scandium at the Σ13 (510)[001] symmetric tilt boundary of body-centered cubic Mo, solute swapped for a Mo atom 1.3 Å from the plane of the boundary, one per 0.76 nm² of boundary area / DFT-r2SCAN (remark: this method missed its lab check) / energy of the segregated solute minus that of the solute on a substitutional site in bulk Mo 0.05 eV